Simulation summary

crystal	case	functional	remark	⁸⁹Y Fermi contact coupling a$_{iso}$ [MHz]	Y-89 axial HFCC b (A∥ = a$_{iso}$ + 2b) [MHz]
cubic yttrium(III) oxide	$\mathrm{O_{i}}$-$\mathrm{Al_{Y}}$ complex, charge +1, spin 1/2, on the Y site with 6 O at a mean 2.28 Å, about C1 symmetry, nucleus: Y with 6 O at 2.22 to 2.36 Å, 2.32 Å from the atom with the most spin	r²SCAN on HSE06 geometries	this charge is never the stable one; the isotropic part lacks core polarization	5.39	0.17